At the DFT (r2SCAN) level, the (20-21) surface plane of HgAsO3 in No. 162 shows a surface energy of 0.6 J m-2. At the hybrid DFT (HSE06) level, ReP3 in No. 62 shows a theoretical smallest direct gap of 0.55 eV and a theoretical electronic band gap Eg with SOC included of 0.38 eV. According to r²SCAN+rVV10, Y2Ni12As7 in P-6 has a bulk modulus of 165 GPa. According to hybrid DFT (HSE06), famatinite Cu3SbS4 has a theoretical smallest direct gap of 0.43 eV and a theoretical electronic band gap Eg with SOC included of 0.42 eV. In experiments on it, the band gap is 0.74 eV (famatinite, 298 K).